DFT results

r2SCAN meta-GGA run on Ge1 Pd2 S6 (space group #12) (remark: doubtful: it includes the strain energy of another functional's geometry) finished: formation energy = -0.29 eV per atom
r2SCAN meta-GGA run on F6 Pd1 Ta1 (space group #225) finished: formation energy = -2.69 eV per atom
SCAN run on ZrTiSi2 (space group Pmm2) (remark: doubtful: it includes the strain energy of another functional's geometry) finished: formation energy = -0.52 eV per atom
MACE-MPA-0 (machine-learned potential) run on Ca2 Te3 Y1 (space group #164) finished: formation energy = -1.56 eV per atom